formula	symmetry	system	method	remark	result
Al2O3 on Si3N4 (both amorphous)	-	Al atom (bonded to 4 O at 1.69 to 1.82 Å; 1.2 Å into the amorphous Al2O3 from the interface) in a stack	PBEsol ΔSCF on HSE06 geometries	atoms' shifts narrowly missed their lab check; one small model of the interface; the frozen core made Al's shifts 12% off in test molecules	E_B − ⟨E_B⟩ for Al 2p (average taken inside the amorphous Al2O3) -0.90 eV; ΔE_B(Al 2p, initial state) relative to the amorphous Al2O3 interior mean -0.95 eV; core-hole screening contribution to the Al 2p shift with respect to the average line in the interior of the amorphous Al2O3 0.05 eV
amorphous Al2O3 sandwiched between Mo(110) electrodes with 6.2 additional O atoms/nm²	-	Al atom (bonded to 3 O at 1.76 to 1.81 Å and 1 N at 1.87 Å; bonded to the added N; 3.1 Å into the amorphous Al2O3 from the electrode's outer plane) at interstitial N (1.3 Å outside the electrode's outer plane) in a stack	LAK ΔSCF on r2SCAN geometries	atoms' shifts narrowly missed their lab check; one small model of the interface; the stack has a lower, rebuilt form; includes a wider rearrangement of the stack; the frozen core made Al's shifts 12% off in test molecules	Al 2p core-level shift relative to the same atom in the defect-free structure -0.88 eV
wurtzite AlN	P63mc	Sb on N's site, charge 0, atom: Al with 4 N at 1.92 to 1.94 Å, 3.1 Å from the defect	PBEsol ΔSCF on r2SCAN geometries	such values missed their lab check, which had only other elements	Al 2p core-electron binding energy shift (ΔCEBE) relative to the pristine lattice 0.34 eV
α-alumina	R-3c	C_O–H_i complex, charge +3, atom: Al with 5 O at 1.79 to 1.92 Å and 1 H at 1.82 Å, 1.8 Å from the defect	r2SCAN ΔSCF	such values missed their lab check, which had only other elements	Al 2p core-electron binding energy shift (ΔCEBE) relative to the pristine lattice 1.48 eV; Al 2p initial-state CLS vs. defect-free bulk 1.56 eV; final-state relaxation contribution to the Al 2p BE shift from the perfect-lattice value -0.08 eV
4H-silicon carbide	-	Al_Si–O_i complex, 4H polytype, charge -1, on the Si site with 4 C at 1.88 to 1.89 Å, atom: Al with 4 C at 1.99 to 2.07 Å and 1 O at 2.20 Å, part of the defect	HSE06 ΔSCF on r2SCAN geometries	such values missed their lab check, which had only other elements	Al 2p binding energy minus that of aluminum substituting for silicon in charge state -1 0.28 eV
Al2O3/SiO2 on Si(001)	-	Al atom (bonded to 5 O at 1.73 to 2.13 Å; 0.2 Å into the amorphous SiO2 from the SiO2/Al2O3 interface nearest the channel's lower face) in a stack	HSE06 ΔSCF	atoms' shifts narrowly missed their lab check; one small model of the interface; the frozen core made Al's shifts 12% off in test molecules; includes this model's interface dipole	E_B − ⟨E_B⟩ for Al 2p (average taken inside the amorphous Al2O3) 0.12 eV
Al2O3 on Al0.25Ga0.75N(0001)	-	Al atom (bonded to 3 O at 1.75 to 1.85 Å and 1 Al at 2.66 Å; 1.7 Å from the defect's centre; 4.6 Å into the amorphous Al2O3 from the interface at the Ga face (0001) of Al0.25Ga0.75N) at an O vacancy (charge 0; 4.8 Å into the amorphous Al2O3 from the interface at the Ga face (0001) of Al0.25Ga0.75N) in a stack	HSE06 ΔSCF	atoms' shifts narrowly missed their lab check; one small model of the interface; the glass has partly ordered; atoms move off their sites; the frozen core made Al's shifts 12% off in test molecules	Al 2p core-level shift relative to the same atom in the defect-free structure -1.01 eV
Al2O3 on InGa3Zn2O8 (both amorphous)	-	Al atom (bonded to 5 O at 1.80 to 1.97 Å; 0.1 Å into the amorphous Al2O3 from the interface) in a stack	HSE06 ΔSCF	atoms' shifts narrowly missed their lab check; one small model of the interface; the frozen core made Al's shifts 12% off in test molecules	E_B − ⟨E_B⟩ for Al 2p (average taken inside the amorphous Al2O3) 0.31 eV
Al2O3-covered 4H-SiC(0001)	-	Al atom (bonded to 6 O at 1.74 to 2.07 Å; 5.8 Å into the amorphous Al2O3 from the interface at the C face (000-1) of 4H-SiC) in a stack	PBEsol ΔSCF on HSE06 geometries	atoms' shifts narrowly missed their lab check; one small model of the interface; the frozen core made Al's shifts 12% off in test molecules	E_B − ⟨E_B⟩ for Al 2p (average taken inside the amorphous Al2O3) -0.44 eV; ΔE_B(Al 2p, initial state) relative to the amorphous Al2O3 interior mean -0.38 eV; core-hole screening contribution to the Al 2p shift with respect to the average line in the interior of the amorphous Al2O3 -0.06 eV
Al2SiO5 on GaN(0001)	-	Al atom (bonded to 5 O at 1.72 to 2.01 Å; 4.8 Å into the amorphous Al2SiO5 from the interface at the Ga face (0001) of GaN) in a stack	r2SCAN ΔSCF on HSE06 geometries	atoms' shifts narrowly missed their lab check; one small model of the interface; the frozen core made Al's shifts 12% off in test molecules	E_B − ⟨E_B⟩ for Al 2p (average taken inside the amorphous Al2SiO5) 0.06 eV
SiO2/Al0.25Ga0.75N structure with polar interfaces	-	Al atom (bonded to 1 O at 1.75 Å and 3 N at 1.90 to 1.93 Å; 0.8 Å into the Al0.25Ga0.75N from the interface at the metal face (0001) of Al0.25Ga0.75N) in a stack	r2SCAN ΔSCF on HSE06 geometries	atoms' shifts narrowly missed their lab check; one small model of the interface; the frozen core made Al's shifts 12% off in test molecules	Al 2p core-electron binding energy shift (ΔCEBE), with the Al0.25Ga0.75N interior average set to zero 0.01 eV
IGZO	P2/m	Al_Zn–V_In complex, Ga and Zn ordered in rows, charge -2, on the In site with 6 O at 2.15 to 2.21 Å, atom: Al with 4 O at 1.75 to 1.83 Å, part of the defect	PBEsol ΔSCF on r2SCAN geometries	such values missed their lab check, which had only other elements	Al 2p binding energy minus that of aluminum substituting for gallium in charge state 0 -0.39 eV
Ru(0001)/amorphous Al2O3/Ru(0001) stack	-	Al atom (bonded to 3 O at 1.74 to 1.86 Å and 3 Ru at 2.60 to 2.73 Å; 2.1 Å into the amorphous Al2O3 from the electrode's outer plane) in a stack	PBEsol ΔSCF on r2SCAN geometries	atoms' shifts narrowly missed their lab check; one small model of the interface; the stack has a lower, rebuilt form; the shift's zero is unsure by a few tenths of an eV; the frozen core made Al's shifts 12% off in test molecules	Al 2p peak shift toward higher binding energy from the average position in a-Al2O3 at 3 to 5.5 Å from the metal surface -1.31 eV; Al 2p ΔBE (initial state only, vs. the a-Al2O3 average taken 3–5.5 Å from the metal) -0.38 eV; core-hole screening contribution to the Al 2p shift with respect to the average line in the amorphous Al2O3 between 3 and 5.5 Å from the metal -0.93 eV
Al2O3 on GaN(0001)	-	Al atom (bonded to 5 O at 1.81 to 1.91 Å; 2.1 Å from the defect's centre; 1.8 Å into the amorphous Al2O3 from the interface at the Ga face (0001) of GaN) at an O vacancy (charge 0; 0.8 Å into the amorphous Al2O3 from the interface at the Ga face (0001) of GaN) in a stack	r2SCAN ΔSCF on HSE06 geometries	atoms' shifts narrowly missed their lab check; one small model of the interface; the glass has partly ordered; the frozen core made Al's shifts 12% off in test molecules	core-level shift (CLS) of Al 2p from its mean binding energy inside the pristine (defect-free) amorphous Al2O3 -0.46 eV
amorphous Al2O3 on amorphous InGaZn4O7	-	Al atom (bonded to 5 O at 1.82 to 1.97 Å; 2.6 Å from the defect's centre; 1.9 Å into the amorphous Al2O3 from the interface) at interstitial H (charge +1; 1.1 Å into the amorphous Al2O3 from the interface) in a stack	HSE06 ΔSCF	atoms' shifts narrowly missed their lab check; one small model of the interface; the frozen core made Al's shifts 12% off in test molecules	core-level shift (CLS) of Al 2p from its mean binding energy inside the pristine (defect-free) amorphous Al2O3 0.88 eV
amorphous Al2O3 layer between (001)-oriented TiN electrodes	-	Al atom (bonded to 4 O at 1.79 to 1.82 Å; 2.7 Å into the amorphous Al2O3 from the electrode's outer plane) in a stack	PBEsol ΔSCF on r2SCAN geometries	atoms' shifts narrowly missed their lab check; one small model of the interface; the stack has a lower, rebuilt form; the shift's zero is unsure by a few tenths of an eV; the frozen core made Al's shifts 12% off in test molecules	Al 2p peak shift toward higher binding energy from the average position in a-Al2O3 at 3 to 5.5 Å from the metal surface 0.01 eV; Al 2p ΔBE (initial state only, vs. the a-Al2O3 average taken 3–5.5 Å from the metal) 0.18 eV; core-hole screening contribution to the Al 2p shift with respect to the average line in the amorphous Al2O3 between 3 and 5.5 Å from the metal -0.17 eV